Q: What does r2SCAN meta-GGA give for orthorhombic NiYKO3 (Imm2, orthorhombic)?
A: The formation energy is -2.2 eV per atom.